compound, space group, system, theory, remark, result
Ru(Me-amd) adsorbed on Al-terminated RuAl(100), -, "Me-amd: N,N'-dimethylacetamidinate", r²SCAN+rVV10//rev-vdW-DF2, the same calculation in rev-vdW-DF2 missed its lab check, "formation energy relative to Ru(s), CH₄(g), NH₃(g) and H₂(g) 5.15 eV"
FSG (SiOF) with 7 at.% F (modeled as Si₃₆F₈O₆₈), -, "reaction Si-F + H2O → Si-OH + HF of one molecule with one Si-F bond, at one 1.58 Å bond picked as typical, with the attacked Si bonded to F at 1.58, O at 1.60, O at 1.62 and O at 1.62 Å, and the leaving F to 1 Si, before the molecule comes", r²SCAN+rVV10, the glass is a bond-switching model, net Bader charge of the silicon atom under attack 3.28 e; Bader charge of the leaving fluorine -0.84 e
clean Mo(110), -, "reaction MoCl5 → MoCl4* + Cl* at a full inhibitor layer of tris(dimethylamino)(methyl)silane (bound by SiMe(NMe2)3 → SiC5H15N2* + C2H6N*; 1.3 per nm²), less one molecule per cell,, 1.54 nm² cell", optB88-vdW//r²SCAN+rVV10, not checked against measurements; other bonds change too, "reaction energy with the products still adsorbed, referenced to the separated reactants -7.39 eV"
gaseous MoMe(CO)2, -, name: dicarbonyl(methyl)molybdenum, ωB97X-D3(BJ), -, shortest center-to-ligand Mo-C distance 1.908 Å; maximum centre-to-ligand Mo–C distance 2.086 Å; minimum C-Mo-C angle 77 deg; maximum bond angle θ(C-Mo-C) 100 deg
diamond cubic elemental silicon, Fd3̄m, "indium substitutional paired with an interstitial hydrogen atom, charge 0, C1 but nearly Cs symmetry", PBEsol at r²SCAN's lattice, -, H-Si bond distance at the defect in the 64-site cell with one k-point 1.523 Å
Zn(C₂H₅)(acac) adsorbed on the Ru(0001) surface, -, acac: acetylacetonate, r²SCAN+rVV10//rev-vdW-DF2, the same calculation in rev-vdW-DF2 missed its lab check on binding energies, harmonic free energy of adsorption at 10 Pa and 200 °C -1.77 eV; harmonic free energy of adsorption at 10 Pa and 300 °C -1.44 eV; harmonic free energy of adsorption at 10 Pa and 400 °C -1.12 eV
amorphous In-Ga-Zn oxide (In:Ga:Zn = 5:1:6), -, "O atom (of a hydroxyl; neighbours Zn at 2.09 Å (which has 5 O), In at 2.13 Å (6 O); H at 0.978 Å; 0.98 Å from the defect) at interstitial H (charge -1; as a hydroxyl; nearest metals In at 2.5 Å, In at 2.6 Å, Zn at 2.6 Å, Zn at 2.7 Å and In at 2.9 Å)", r²SCAN ΔSCF, "a learned potential made the glass; it may ionize in a larger cell; metals trap two of the electrons, and in HSE06 such forms are almost never as stable as charge +1; includes a lasting rearrangement of the glass; without the cell's charged background, about 0.2 eV higher per unit of positive charge", O 1s core-level binding energy shift relative to the O average in the defect-free film 0.31 eV
BN, F-43m, "Fe on B's site at the coherent twin boundary on (111), a rotation twin, charge 0", r²SCAN, not checked against measurements; the reference site may not be converged; the guest's magnetic state differs between sites, "segregation energy at the site closest to the fault plane (negative = bound) -0.287 eV; E_seg at the most stable site near the fault, negative for binding -0.354 eV; change in fault energy per 1% of sites, estimated for a dilute random solid solution -18.7 mJ/m²"